* monoclinic B6As5Sb in Cm, monoclinic, (001) biaxial strain, ε = -2%: GFN1-xTB (tight binding) CBM effective mass 0.33 m_e
* monoclinic Ag2MgSiTeSe3 in Cm, monoclinic, Cm ordered phase, 67% dissimilar pairs: r2SCAN calculated bandgap energy 1.04 eV
* monoclinic Hf2La2O7 in P2_1, monoclinic: r2SCAN calculated bandgap energy 4.83 eV [measured: Hf2La2O7 (Fd-3m): band gap 5.6 eV (film, photoconductivity)]
* hexagonal HfU2 in P6/mmm, hexagonal: LDA average DOS within approximately ±0.2 eV of the Fermi level 1.779 states/eV per atom, average vF 2.086 10⁵ m/s